First-principles data

formation of GeH2ClGeCl3 from GeCl4 and GeH2 via gas-phase insertion
functional: r2SCAN-D4//ωB97X-D3(BJ)
remark: the same calculation in ωB97M-V missed its lab check on activation energies
298 K activation enthalpy for the singlet channel measured from the separated-reactant asymptote: -23.2 kJ mol⁻¹